{"formula": "adsorbed SiFI2 on Co/Si-terminated CoSi2(110)", "xc": "rev-vdW-DF2", "nearest surface Co distance from adsorbate Si [Å]": 2.20, "nearest-neighbour distance from adsorbate Si to surface Si [Å]": 2.81, "nearest surface Co distance from adsorbate I [Å]": 2.64, "adsorbate F–Si bond length [Å]": 1.61, "d_max(Si-I) within the adsorbate [Å]": 2.72}